We ran DFT (PBEsol) on the (11-20) surface of SnZrBr6 (R-3) (slab thickness = 6.8 Å) and found that its IP is 6.63 eV.
When Sb(Si) in Sr3Fe3Si2NbO14 (P321) (on 1 of 6 sublattice sites) is calculated with r²SCAN+rVV10 (remark: not the ground state; doubtful: it includes the strain energy of another functional's geometry), the ΔE_sub is 6.42 eV.
We ran DFT (PBEsol) on Cu(Pd)× in PdCu2In (P4/mmm) (32 atoms/cell) and found that its density of electronic states g(E) within roughly 0.4 eV on either side of the Fermi level is 0.369 states/eV per atom.
We ran HSE06 hybrid DFT on ordered Ga0.875Al0.125P (Pm) and found that its calculated widest DOS gap near the Fermi level EF is 2.213 eV and its calculated E_gap (HOMO-LUMO) is 2.213 eV.
When a free-standing 2D crystal of TaO2I (Cmcm) (2L) is calculated with HSE06+D3, the EA is 4.57 eV.
When Li(Mg) in Sr2MgSO6 (Fm-3m) (on 1 of 4 sublattice sites) is calculated with r2SCAN meta-GGA, the a-axis length is 7.538 angstrom, the average distance from the dopant site to its 6 nearest neighbors is 2.120 angstrom and the change in average atomic volume is 0.376 %.
When Ge(Al) (next to 6 Al, 3 Ta and 3 Zr) in Zr3Ta3Al2C4 (P3m1) (on 1 of 6 sublattice sites) is calculated with MACE-MPA-0 (machine-learned potential), the ΔE_sub is 0.06 eV.
When the (110) surface of Mg5ZnO6 (P-4m2) (slab thickness = 7.9 Å) is calculated with HLE16, the IP is 6.36 eV.
When Zn substituting for Al in Sc3AlO (Pm-3m) (1 in 8) is calculated with HSE06 hybrid DFT, the ΔE_sub is 0.12 eV.
We ran r2SCAN meta-GGA on Co(Ni) in LaNi2Ga (R-3m) (on 1 of 16 sublattice sites) and found that its ΔE_sub is 0.66 eV.
When PbSnO3 (R-3) is calculated with HSE06 hybrid DFT (remark: doubtful: it relaxed to a cell whose proportions differ from the given one's by over 8%), the formation energy from the elements is -1.45 eV per atom.
When the (010) surface of SnGe4Si (Cm) (slab thickness 4.1 Å, H-passivated) is calculated with HSE06 hybrid DFT, the film thickness t between the outermost non-hydrogen atom centers is 2.358 angstrom and the shortest distance between non-H atoms is 2.384 angstrom.
When Zn(Ag) in AgInSe2 (R-3m) (on 1 of 7 sublattice sites) is calculated with optB88-vdW, the density of electronic states g(E) within roughly 0.4 eV on either side of the Fermi level is 0.289 states/eV per atom.
We ran HSE12 on the (001) surface of Fe2GeO5 (Cmcm) (slab thickness = 14.2 Å) (remark: doubtful: this k-mesh is coarse for a metal) and found that its IP is 8.45 eV.
When Co substituting for Fe in Ru4FeAl3 (P4/mmm) (1 in 4) is calculated with r2SCAN meta-GGA (remark: doubtful: it includes the strain energy of another functional's geometry), the ΔE_sub is 0.72 eV.
We ran DFT-LDA on the (010) surface of Ir7Rh3 (C2/m) (7.6 Å film) and found that its density of electronic states g(E) within roughly 0.2 eV on either side of the Fermi level is 1.587 states/eV per atom.